Calculated properties

Within HSE03+SOC, the (11-20) surface of TiNbMo [P3m1] (4.5 Å film) is found to have a density of states within about 0.2 eV of the Fermi energy of 1.251 states/eV per atom.